{"compound": "CaO₂", "space_group": "Cmcm", "system": "on the lattice of SrO2", "method": "LDA+SOC", "remark": "without LO-TO splitting", "highest phonon wavenumber at q = 0 (without LO–TO splitting) [cm^-1]": 890}
{"compound": "KNO₂", "space_group": "Cm", "method": "PBEsol", "remark": "without LO-TO splitting", "highest phonon wavenumber at q = 0 (without LO–TO splitting) [cm^-1]": 1332}